Relaxed structures from a DFT study of these cases:
- a Si dangling bond (backed by three C) with N in place of the Si near the interface of SiO2 on the polar faces of 4H-SiC (model 2)
- a Si dangling bond (backed by three C) near the interface of SiO2 on the polar faces of 4H-SiC (model 2)

They can include metastable forms and reference structures, such as a clean host or a free molecule. Learned potentials proposed many of the starting structures, and made any amorphous part.

A periodic cell (C91H7NO62Si118, charge -2), relaxed in r2SCAN:
279
Lattice="11.0972 0 0 -0.4268 11.089 0 -0.5752 0.4311 25.8088" pbc="T T T"
C 1.588 0.621 0.672
C 9.681 1.318 0.655
C 3.689 2.869 0.692
C 8.818 4.26 0.724
C 5.82 5.07 0.7
C 2.792 5.802 0.711
C 4.963 7.994 0.748
C 7.072 10.174 0.676
C 4.122 10.985 0.683
C 6.686 2.063 0.761
C 0.703 3.562 0.801
C -0.186 6.509 0.765
C 7.957 7.254 0.764
C 1.96 8.738 0.765
C 10.1 9.475 0.768
Si 3.267 1.136 1.337
Si 0.285 1.825 1.345
Si 8.395 2.542 1.345
Si 5.402 3.312 1.319
Si 7.548 5.524 1.342
Si 4.51 6.289 1.344
Si 3.682 9.228 1.307
Si 0.708 9.989 1.339
Si 8.809 10.696 1.297
Si 6.254 0.353 1.353
Si 2.404 4.074 1.379
Si 10.508 4.78 1.401
Si 1.526 7.024 1.38
Si 9.654 7.755 1.374
Si 6.663 8.46 1.368
C 6.249 0.349 3.234
C 3.266 1.111 3.225
C 0.274 1.828 3.233
C 8.391 2.561 3.233
C 5.4 3.324 3.215
C 7.53 5.521 3.234
C 4.529 6.27 3.233
C 6.672 8.481 3.249
C 3.686 9.246 3.212
C 0.7 9.985 3.23
C 8.793 10.703 3.203
C 2.408 4.06 3.256
C 10.512 4.789 3.272
C 1.546 7.016 3.257
C 9.661 7.75 3.256
Si 1.557 0.608 3.876
Si 9.663 1.332 3.866
Si 6.677 2.083 3.862
Si 3.695 2.832 3.877
Si 0.699 3.555 3.89
Si 8.804 4.287 3.884
Si 5.818 5.041 3.867
Si 2.828 5.783 3.888
Si -0.157 6.52 3.894
Si 7.955 7.25 3.878
Si 4.957 8 3.863
Si 1.977 8.751 3.867
Si 10.088 9.481 3.862
Si 7.099 10.208 3.867
Si 4.112 10.96 3.865
C 9.668 1.339 5.744
C 6.671 2.088 5.741
C 5.817 5.035 5.746
C 7.957 7.246 5.75
C 4.955 7.993 5.739
C 1.976 8.744 5.745
C 10.093 9.48 5.74
C 7.103 10.217 5.739
C 4.109 10.961 5.742
C 1.556 0.61 5.755
C 3.691 2.826 5.758
C 0.7 3.557 5.768
C 8.806 4.287 5.759
C 2.828 5.775 5.761
C -0.149 6.515 5.766
Si 10.944 0.111 6.402
Si 7.957 0.861 6.38
Si 4.97 1.593 6.403
Si 1.983 2.33 6.413
Si 10.09 3.06 6.411
Si 7.097 3.807 6.407
Si 4.113 4.552 6.41
Si 1.127 5.281 6.422
Si 9.244 6.01 6.395
Si 6.242 6.759 6.382
Si 3.243 7.503 6.389
Si 0.271 8.244 6.401
Si 8.387 8.981 6.374
Si 5.387 9.722 6.371
Si 2.405 10.464 6.402
C 8.387 8.978 8.241
C 5.386 9.716 8.239
C 7.96 0.873 8.25
C 4.971 1.593 8.289
C 1.984 2.33 8.296
C 10.093 3.06 8.3
C 7.098 3.811 8.299
C 4.111 4.556 8.296
C 1.128 5.276 8.314
C 9.257 5.998 8.266
C 6.244 6.756 8.257
C 3.228 7.499 8.261
C 0.269 8.238 8.288
C 2.402 10.463 8.283
C -0.581 11.198 8.285
Si 7.103 10.234 8.837
Si 1.552 0.607 8.941
Si 9.664 1.337 8.94
Si 6.679 2.083 8.94
Si 3.69 2.829 8.944
Si 8.812 4.288 8.944
Si 5.816 5.045 8.942
Si -0.148 6.512 8.947
Si 7.979 7.234 8.851
Si 4.934 7.982 8.858
Si 1.971 8.743 8.936
Si 10.085 9.47 8.921
Si 4.117 10.946 8.916
Si 0.702 3.546 8.961
Si 2.83 5.784 8.956
C 7.991 7.223 10.686
C 4.922 7.969 10.7
C 7.106 10.237 10.666
C 1.566 0.614 10.804
C 9.669 1.328 10.822
C 6.689 2.078 10.829
C 3.693 2.839 10.807
C 0.701 3.542 10.847
C 8.811 4.287 10.832
C 5.818 5.043 10.834
C -0.146 6.512 10.839
C 1.975 8.754 10.82
C 10.089 9.466 10.792
C 4.129 10.938 10.776
C 2.827 5.795 10.854
Si 6.672 8.477 11.121
Si 6.267 0.332 11.428
Si 7.534 5.55 11.438
Si 9.649 7.742 11.446
Si 3.707 9.225 11.431
Si 8.783 10.677 11.409
Si 3.29 1.097 11.489
Si 0.29 1.795 11.519
Si 8.403 2.553 11.511
Si 5.399 3.3 11.492
Si 2.413 4.052 11.486
Si 10.522 4.772 11.481
Si 4.541 6.286 11.487
Si 1.555 7.055 11.502
Si 0.7 10.011 11.473
C 6.669 8.454 12.842
C 3.465 1.137 13.249
C 6.345 0.289 13.328
C 7.535 5.584 13.332
C 3.772 9.231 13.329
C 8.746 10.616 13.28
C 0.293 1.661 13.437
C 8.424 2.546 13.438
C 5.446 3.317 13.397
C 2.435 4.075 13.374
C 10.538 4.741 13.368
C 1.548 7.142 13.414
C 9.619 7.73 13.369
C 0.65 10.132 13.359
C 4.559 6.303 13.467
Si 7.061 9.959 13.825
Si 4.174 10.996 13.838
Si 3.704 2.763 13.927
Si 7.797 7.418 13.857
Si 5.202 8.074 13.884
Si 10.09 9.493 13.894
Si 9.704 1.162 14.029
Si 6.718 2.015 13.981
Si 0.752 3.473 14.021
Si 8.804 4.323 13.977
Si 5.861 5.04 13.967
Si 2.802 5.832 14.035
Si -0.169 6.524 13.962
Si 2.028 8.971 14.01
N 0.722 0.329 14.13
C 6.698 8.494 15.155
O 9.915 9.374 15.528
O 4.296 10.895 15.487
O 6.732 1.909 15.623
O 3.657 2.766 15.575
O 8.631 4.498 15.627
O 6.025 5.053 15.613
O -0.059 6.369 15.604
O 9.556 0.893 15.682
O 0.737 3.818 15.667
O 2.507 5.764 15.685
O 2.207 9.279 15.661
Si 1.023 5.329 16.246
H 6.723 8.517 16.24
Si 7.329 4.809 16.543
Si 3.149 10.34 16.469
Si 9.584 10.621 16.471
Si 3.562 2.086 17.01
O 2.869 0.602 17.069
Si 6.563 2.118 17.204
O 7.541 6.073 17.521
O 8.353 10.177 17.486
O -0.253 10.825 17.471
O 7.042 3.612 17.576
O 5.036 1.919 17.659
O 3.962 9.621 17.69
O 0.843 5.465 17.856
O 2.779 3.134 17.989
O 7.459 1.193 18.155
O 5.788 7.765 18.425
Si 7.928 11.104 18.739
Si 4.477 8.622 18.816
Si 0.16 0.396 18.925
O 0.748 1.854 18.864
Si 6.891 6.671 18.858
O 3.298 7.561 19.067
Si 1.937 2.802 19.32
Si 0.552 5.414 19.44
O 9.726 0.507 19.455
O 8.085 7.464 19.588
O 6.306 5.54 19.903
O 10.115 5.781 19.858
O -0.516 8.375 19.913
O 7.088 10.403 19.932
O 1.108 4.011 19.991
O 0.655 10.673 19.998
O 4.769 9.354 20.246
O 3.757 5.249 20.308
O 1.405 6.466 20.326
Si 9.497 7.226 20.289
O 5.329 0.82 20.378
O 2.93 2.126 20.404
Si 2.987 6.666 20.353
Si 5.709 10.568 20.747
Si 5.213 4.86 20.893
Si 0.18 9.455 20.911
Si 4.355 1.873 21.102
O 5.225 3.252 21.083
O 3.48 7.405 21.703
O 1.384 8.88 21.81
O 9.185 7.445 21.878
O 10.128 9.904 21.973
O 6.022 10.61 22.348
O 5.369 5.442 22.409
O 3.984 1.219 22.551
Si 2.685 8.43 22.642
Si 9.349 8.767 22.805
O 3.534 9.729 23.087
O 8.004 9.389 23.409
Si 6.995 10.635 23.636
Si 3.096 11.193 23.617
O 8.145 0.993 23.77
Si 5.499 4.712 23.838
O 1.479 11.07 23.859
O 4.579 3.377 24.032
O 7.015 4.2 23.953
O 2.422 7.639 24.028
O -0.423 1.15 24.084
O 1.888 2.503 24.127
O 2.702 4.942 24.057
O 10.234 8.303 24.081
O 9.353 3.371 24.201
O 0.444 6.017 24.232
O 8.957 6.012 24.208
Si 1.09 1.164 24.626
Si 9.281 1.8 24.601
Si 3.071 3.473 24.657
Si 8.384 4.582 24.695
Si 1.987 6.231 24.686
Si 10.253 6.83 24.748
O 4.149 0.556 25.046
O 5.221 5.775 25.05
O 6.24 10.375 25.045
H 6.107 2.439 25.477
H 0.126 4.014 25.516
H 7.362 7.71 25.476
H 4.424 8.413 25.462
H 1.351 9.154 25.481
H 9.55 9.861 25.485

A periodic cell (C91H7NO62Si118, charge -2), relaxed in r2SCAN:
279
Lattice="11.0972 0 0 -0.4268 11.089 0 -0.5752 0.4311 25.8088" pbc="T T T"
C 1.591 0.621 0.671
C 9.683 1.317 0.653
C 3.691 2.868 0.692
C 8.82 4.258 0.723
C 5.823 5.069 0.701
C 2.795 5.801 0.711
C 4.966 7.994 0.746
C 7.073 10.175 0.672
C 4.124 10.985 0.685
C 6.689 2.062 0.761
C 0.705 3.561 0.799
C -0.183 6.507 0.764
C 7.96 7.253 0.761
C 1.963 8.737 0.764
C 10.103 9.474 0.765
Si 3.269 1.135 1.338
Si 0.286 1.824 1.343
Si 8.397 2.541 1.344
Si 5.404 3.311 1.319
Si 7.551 5.524 1.342
Si 4.513 6.288 1.343
Si 3.685 9.227 1.305
Si 0.711 9.988 1.337
Si 8.811 10.695 1.294
Si 6.257 0.353 1.353
Si 2.406 4.073 1.377
Si 10.51 4.779 1.4
Si 1.53 7.023 1.378
Si 9.657 7.755 1.371
Si 6.666 8.46 1.365
C 6.253 0.35 3.235
C 3.269 1.111 3.225
C 0.277 1.829 3.231
C 8.394 2.562 3.232
C 5.403 3.324 3.214
C 7.534 5.523 3.233
C 4.533 6.271 3.232
C 6.677 8.483 3.246
C 3.69 9.246 3.21
C 0.704 9.986 3.228
C 8.796 10.704 3.2
C 2.411 4.06 3.254
C 10.516 4.79 3.27
C 1.55 7.016 3.255
C 9.665 7.751 3.253
Si 1.56 0.609 3.874
Si 9.666 1.333 3.864
Si 6.681 2.083 3.861
Si 3.698 2.832 3.876
Si 0.702 3.556 3.888
Si 8.808 4.288 3.882
Si 5.821 5.041 3.866
Si 2.833 5.782 3.885
Si -0.153 6.522 3.891
Si 7.959 7.252 3.877
Si 4.963 8.001 3.86
Si 1.981 8.752 3.864
Si 10.092 9.483 3.86
Si 7.104 10.209 3.866
Si 4.116 10.96 3.864
C 9.672 1.342 5.741
C 6.675 2.089 5.74
C 5.821 5.035 5.746
C 7.963 7.249 5.749
C 4.964 7.994 5.735
C 1.982 8.744 5.741
C 10.098 9.483 5.738
C 7.11 10.219 5.739
C 4.115 10.961 5.74
C 1.56 0.611 5.753
C 3.694 2.825 5.757
C 0.704 3.56 5.765
C 8.81 4.291 5.757
C 2.835 5.775 5.757
C -0.145 6.519 5.761
Si 10.947 0.115 6.4
Si 7.962 0.864 6.379
Si 4.974 1.593 6.4
Si 1.986 2.332 6.411
Si 10.094 3.064 6.409
Si 7.102 3.809 6.405
Si 4.117 4.549 6.41
Si 1.131 5.286 6.416
Si 9.25 6.013 6.393
Si 6.25 6.758 6.38
Si 3.252 7.502 6.381
Si 0.277 8.248 6.397
Si 8.395 8.984 6.377
Si 5.395 9.723 6.37
Si 2.41 10.466 6.397
C 7.965 0.879 8.249
C 3.245 7.495 8.248
C 8.399 8.983 8.249
C 5.398 9.717 8.24
C 4.975 1.593 8.287
C 1.984 2.334 8.293
C 10.097 3.068 8.295
C 7.104 3.812 8.296
C 4.115 4.548 8.301
C 1.135 5.286 8.302
C 9.266 6.004 8.264
C 6.256 6.752 8.255
C 0.279 8.246 8.282
C 2.408 10.466 8.277
C -0.58 11.205 8.283
Si 4.949 7.978 8.85
Si 7.116 10.241 8.841
Si 1.55 0.611 8.936
Si 9.668 1.349 8.943
Si 6.683 2.087 8.936
Si 3.689 2.818 8.946
Si 8.818 4.295 8.943
Si 5.821 5.04 8.941
Si 2.836 5.784 8.949
Si -0.139 6.522 8.942
Si 7.99 7.236 8.853
Si 1.989 8.739 8.919
Si 10.1 9.479 8.926
Si 4.124 10.945 8.908
Si 0.705 3.562 8.957
C 8.004 7.229 10.691
C 4.947 7.96 10.689
C 7.121 10.248 10.674
C 1.535 0.624 10.798
C 9.662 1.349 10.819
C 6.684 2.083 10.824
C 3.682 2.813 10.827
C 0.7 3.572 10.826
C 8.81 4.301 10.83
C 5.816 5.034 10.836
C 2.837 5.791 10.843
C -0.138 6.533 10.83
C 2.003 8.745 10.787
C 10.108 9.482 10.809
C 4.13 10.938 10.773
Si 6.69 8.485 11.121
Si 6.271 0.335 11.419
Si 3.236 1.058 11.436
Si 7.531 5.558 11.438
Si 9.667 7.764 11.443
Si 3.728 9.201 11.409
Si 8.803 10.712 11.422
Si 8.395 2.574 11.51
Si 5.383 3.288 11.482
Si 2.393 4.057 11.483
Si 10.516 4.805 11.487
Si 4.543 6.28 11.481
Si 1.57 7.051 11.501
Si 0.744 10 11.455
Si 0.257 1.861 11.569
C 6.699 8.482 12.843
C 6.297 0.298 13.321
C 3.182 0.931 13.3
C 7.495 5.605 13.334
C 3.811 9.171 13.293
C 0.851 10.075 13.33
C 8.772 10.705 13.311
C 0.106 1.997 13.36
C 8.331 2.606 13.438
C 5.323 3.24 13.391
C 2.372 4.074 13.369
C 10.473 4.889 13.369
C 1.577 7.101 13.404
C 9.662 7.836 13.368
C 4.551 6.288 13.456
Si 7.066 9.991 13.834
Si 4.137 10.907 13.845
Si 3.538 2.704 13.93
Si 7.819 7.457 13.863
Si 5.23 8.054 13.865
Si 10.172 9.595 13.873
Si 9.662 1.33 13.99
Si 6.651 2.014 13.985
Si 0.628 3.592 13.99
Si 8.769 4.38 13.975
Si 5.807 5.006 13.956
Si 2.789 5.81 14.032
Si -0.157 6.604 13.967
Si 2.105 8.915 14.033
N 1.783 11.099 14.058
C 6.702 8.511 15.156
O 10.048 9.535 15.51
O 4.263 10.848 15.482
O 9.641 0.985 15.647
O 6.69 1.883 15.626
O 3.516 2.648 15.562
O 0.65 3.902 15.649
O 8.591 4.516 15.63
O 5.974 5.002 15.598
O -0.046 6.469 15.614
O 2.508 5.749 15.684
O 2.288 9.024 15.72
Si 1.002 5.385 16.243
H 6.716 8.528 16.241
Si 3.112 10.242 16.444
Si 7.28 4.793 16.538
Si 9.589 10.722 16.473
Si 3.475 1.983 17.01
O 2.821 0.487 17.085
Si 6.499 2.104 17.204
O 8.334 10.234 17.427
O 7.482 6.063 17.509
O -0.284 10.929 17.509
O 4.967 1.893 17.634
O 6.981 3.598 17.571
O 3.983 9.611 17.686
O 0.838 5.503 17.859
O 2.681 3.033 17.972
O 7.404 1.193 18.163
O 5.786 7.773 18.459
Si 7.876 11.094 18.722
Si 4.463 8.62 18.824
Si 6.879 6.664 18.864
Si 0.098 0.418 18.995
O 0.635 1.895 19.031
O 3.292 7.549 19.064
Si 1.902 2.795 19.356
Si 0.561 5.442 19.443
O 9.652 0.466 19.494
O 8.094 7.448 19.566
O 6.307 5.533 19.916
O 10.118 5.775 19.871
O -0.524 8.369 19.928
O 7.027 10.348 19.878
O 1.154 4.061 20.004
O 0.623 10.674 20.021
O 3.754 5.253 20.316
O 1.399 6.498 20.341
Si 9.491 7.216 20.295
O 4.712 9.355 20.264
O 5.325 0.824 20.375
O 2.925 2.128 20.416
Si 2.984 6.67 20.36
Si 5.68 10.555 20.739
Si 5.208 4.861 20.901
Si 0.17 9.446 20.93
Si 4.352 1.873 21.107
O 5.221 3.252 21.09
O 3.48 7.405 21.71
O 1.383 8.888 21.825
O 9.159 7.437 21.879
O 10.113 9.893 21.987
O 6.03 10.606 22.333
O 5.367 5.444 22.416
O 3.989 1.215 22.555
Si 2.687 8.432 22.649
Si 9.332 8.754 22.812
O 3.54 9.727 23.098
O 7.989 9.375 23.422
Si 6.99 10.631 23.631
Si 3.098 11.192 23.622
O 8.149 0.984 23.766
Si 5.5 4.71 23.841
O 1.481 11.069 23.86
O 4.581 3.375 24.034
O 7.015 4.196 23.953
O 2.423 7.639 24.033
O -0.42 1.148 24.083
O 1.89 2.503 24.126
O 2.706 4.941 24.057
O 10.228 8.293 24.081
O 9.353 3.366 24.198
O 0.447 6.013 24.232
O 8.96 6.005 24.207
Si 1.092 1.164 24.625
Si 9.282 1.795 24.598
Si 3.072 3.471 24.657
Si 8.385 4.577 24.694
Si 1.99 6.229 24.687
Si 10.255 6.823 24.749
O 4.147 0.562 25.049
O 6.229 10.383 25.041
O 5.224 5.774 25.052
H 6.108 2.437 25.477
H 0.128 4.013 25.514
H 7.365 7.708 25.474
H 4.427 8.412 25.46
H 1.353 9.154 25.48
H 9.554 9.861 25.483

A periodic cell (C91H7NO62Si118, charge -1, net moment 1 μB), relaxed in r2SCAN:
279
Lattice="11.0972 0 0 -0.4268 11.089 0 -0.5752 0.4311 25.8088" pbc="T T T"
C 1.59 0.621 0.673
C 9.683 1.318 0.654
C 3.69 2.868 0.694
C 8.82 4.259 0.725
C 5.822 5.07 0.702
C 2.795 5.8 0.713
C 4.965 7.994 0.748
C 7.072 10.175 0.675
C 4.124 10.985 0.687
C 6.688 2.063 0.763
C 0.705 3.562 0.801
C -0.183 6.507 0.766
C 7.959 7.253 0.763
C 1.963 8.737 0.766
C 10.102 9.475 0.767
Si 3.268 1.135 1.337
Si 0.286 1.824 1.342
Si 8.397 2.542 1.342
Si 5.403 3.311 1.317
Si 7.551 5.524 1.34
Si 4.513 6.288 1.342
Si 3.684 9.228 1.304
Si 0.711 9.989 1.336
Si 8.81 10.696 1.293
Si 6.256 0.353 1.353
Si 2.406 4.073 1.376
Si 10.51 4.779 1.399
Si 1.529 7.023 1.377
Si 9.656 7.755 1.37
Si 6.665 8.46 1.365
C 6.252 0.35 3.237
C 3.269 1.111 3.227
C 0.276 1.829 3.233
C 8.393 2.563 3.233
C 5.402 3.325 3.216
C 7.533 5.523 3.235
C 4.532 6.271 3.234
C 6.675 8.483 3.249
C 3.689 9.246 3.212
C 0.702 9.986 3.23
C 8.794 10.704 3.203
C 2.41 4.06 3.256
C 10.515 4.79 3.272
C 1.549 7.016 3.257
C 9.663 7.751 3.255
Si 1.559 0.609 3.871
Si 9.665 1.333 3.861
Si 6.679 2.084 3.858
Si 3.697 2.832 3.872
Si 0.701 3.556 3.884
Si 8.806 4.288 3.878
Si 5.82 5.042 3.863
Si 2.831 5.783 3.882
Si -0.155 6.522 3.888
Si 7.958 7.252 3.874
Si 4.962 8.001 3.858
Si 1.98 8.752 3.861
Si 10.09 9.483 3.856
Si 7.102 10.209 3.865
Si 4.115 10.96 3.862
C 9.67 1.343 5.743
C 6.673 2.09 5.742
C 5.82 5.036 5.748
C 4.962 7.995 5.739
C 1.981 8.745 5.744
C 10.096 9.483 5.74
C 7.108 10.219 5.742
C 4.113 10.961 5.744
C 1.558 0.612 5.755
C 3.693 2.826 5.758
C 0.702 3.56 5.766
C 8.808 4.291 5.758
C 2.833 5.776 5.759
C -0.147 6.519 5.763
C 7.961 7.25 5.752
Si 10.945 0.115 6.394
Si 7.96 0.864 6.375
Si 4.972 1.594 6.396
Si 1.984 2.333 6.405
Si 10.092 3.065 6.403
Si 7.1 3.81 6.4
Si 4.115 4.55 6.405
Si 1.13 5.286 6.41
Si 9.247 6.014 6.388
Si 6.247 6.759 6.377
Si 3.25 7.503 6.378
Si 0.275 8.248 6.392
Si 8.393 8.984 6.373
Si 5.393 9.723 6.368
Si 2.408 10.466 6.393
C 5.395 9.718 8.246
C 7.963 0.879 8.251
C 4.973 1.593 8.29
C 1.982 2.335 8.293
C 10.094 3.069 8.295
C 7.101 3.813 8.297
C 4.114 4.549 8.301
C 1.132 5.286 8.303
C 9.262 6.005 8.264
C 6.252 6.754 8.26
C 3.242 7.496 8.252
C 0.276 8.246 8.284
C 8.397 8.984 8.251
C 2.405 10.467 8.282
C -0.583 11.205 8.283
Si 7.987 7.237 8.849
Si 4.946 7.979 8.849
Si 7.114 10.241 8.837
Si 1.545 0.614 8.925
Si 9.665 1.35 8.934
Si 6.682 2.088 8.929
Si 3.687 2.821 8.937
Si 0.702 3.562 8.947
Si 8.814 4.295 8.935
Si 5.819 5.041 8.936
Si 2.834 5.783 8.941
Si -0.143 6.521 8.933
Si 1.986 8.738 8.912
Si 10.097 9.48 8.918
Si 4.122 10.947 8.903
C 8 7.23 10.693
C 4.942 7.962 10.698
C 7.121 10.247 10.677
C 1.533 0.625 10.796
C 9.661 1.349 10.818
C 6.683 2.084 10.824
C 3.681 2.814 10.825
C 0.697 3.571 10.825
C 8.806 4.301 10.828
C 5.814 5.034 10.838
C 2.834 5.788 10.844
C -0.142 6.53 10.828
C 2.001 8.741 10.792
C 10.108 9.482 10.811
C 4.13 10.938 10.781
Si 6.687 8.484 11.123
Si 6.274 0.338 11.407
Si 3.237 1.061 11.416
Si 7.53 5.557 11.434
Si 9.662 7.761 11.437
Si 3.724 9.201 11.412
Si 0.745 9.998 11.436
Si 8.802 10.71 11.416
Si 0.256 1.859 11.545
Si 8.393 2.574 11.502
Si 5.385 3.29 11.478
Si 2.393 4.054 11.476
Si 10.512 4.802 11.477
Si 4.542 6.278 11.479
Si 1.564 7.043 11.481
C 6.69 8.48 12.847
C 6.294 0.304 13.315
C 3.144 0.926 13.303
C 7.498 5.601 13.334
C 3.791 9.175 13.318
C 0.886 10.111 13.342
C 8.784 10.694 13.311
C 0.134 1.966 13.365
C 8.348 2.595 13.436
C 5.334 3.238 13.392
C 2.378 4.061 13.367
C 10.476 4.865 13.364
C 1.561 7.087 13.397
C 9.661 7.822 13.368
C 4.548 6.287 13.462
Si 7.069 9.982 13.839
Si 4.162 10.91 13.85
N 1.915 0.289 13.931
Si 3.562 2.713 13.942
Si 7.813 7.45 13.865
Si 5.23 8.05 13.881
Si 10.17 9.57 13.886
Si 9.665 1.312 14.002
Si 6.664 2.018 13.99
Si 0.639 3.586 13.998
Si 8.77 4.372 13.977
Si 5.812 5.006 13.962
Si 2.796 5.795 14.036
Si -0.176 6.579 13.97
Si 2.091 8.818 14.023
C 6.704 8.509 15.164
O 10.052 9.517 15.517
O 4.236 10.87 15.482
O 9.663 0.966 15.649
O 6.701 1.875 15.625
O 3.521 2.65 15.568
O 0.66 3.892 15.65
O 8.597 4.514 15.627
O 5.982 4.997 15.601
O -0.048 6.454 15.611
O 2.501 5.754 15.682
O 2.251 9.131 15.675
H 6.723 8.526 16.249
Si 1 5.375 16.256
Si 7.289 4.794 16.545
Si 3.123 10.258 16.484
Si 9.6 10.704 16.49
Si 3.486 2.004 17.029
O 2.827 0.505 17.097
Si 6.515 2.1 17.208
O 8.342 10.224 17.433
O 7.49 6.065 17.508
O -0.266 10.906 17.513
O 4.981 1.893 17.631
O 6.997 3.593 17.57
O 3.986 9.588 17.683
O 0.836 5.495 17.863
O 2.699 3.059 17.98
O 7.417 1.182 18.156
O 5.798 7.773 18.449
Si 7.889 11.089 18.732
Si 4.475 8.605 18.838
Si 6.887 6.662 18.87
Si 0.117 0.414 18.997
O 0.662 1.887 18.998
O 3.303 7.537 19.066
Si 1.911 2.799 19.362
O 9.669 0.473 19.486
Si 0.558 5.439 19.454
O 8.1 7.451 19.565
O 6.307 5.532 19.911
O 10.117 5.778 19.872
O -0.518 8.373 19.93
O 7.038 10.351 19.887
O 1.145 4.053 20.008
O 0.635 10.674 20.027
O 3.756 5.244 20.32
O 1.403 6.495 20.338
Si 9.496 7.222 20.301
O 4.725 9.354 20.263
O 5.328 0.821 20.372
O 2.936 2.126 20.412
Si 2.989 6.662 20.368
Si 5.688 10.557 20.747
Si 5.213 4.857 20.906
Si 0.176 9.446 20.938
Si 4.361 1.871 21.112
O 5.23 3.248 21.087
O 3.486 7.405 21.712
O 1.389 8.883 21.826
O 9.161 7.442 21.882
O 10.118 9.896 21.99
O 6.032 10.608 22.338
O 5.372 5.442 22.417
O 3.993 1.213 22.556
Si 2.693 8.43 22.654
Si 9.335 8.759 22.817
O 3.544 9.727 23.099
O 7.992 9.379 23.425
Si 6.992 10.634 23.637
Si 3.099 11.19 23.625
O 8.147 0.988 23.77
Si 5.502 4.709 23.844
O 1.483 11.067 23.861
O 4.582 3.374 24.034
O 7.016 4.194 23.956
O 2.428 7.638 24.037
O -0.421 1.146 24.084
O 1.891 2.501 24.126
O 2.706 4.94 24.058
O 10.231 8.296 24.085
O 9.357 3.369 24.201
O 0.448 6.014 24.234
O 8.96 6.008 24.209
Si 1.093 1.162 24.625
Si 9.283 1.797 24.599
Si 3.073 3.47 24.657
Si 8.387 4.578 24.694
Si 1.991 6.228 24.688
Si 10.256 6.824 24.75
O 6.229 10.383 25.045
O 4.148 0.562 25.052
O 5.224 5.774 25.054
H 6.107 2.437 25.479
H 0.128 4.014 25.516
H 7.364 7.709 25.476
H 4.426 8.413 25.463
H 1.353 9.154 25.482
H 9.553 9.861 25.485
